Computed values

We ran HSE06 on SrZn2GaSi [I4mm] (+0.8% uniaxial strain along [100]) and found that its average volume per atom is 20.0 Å³ per atom.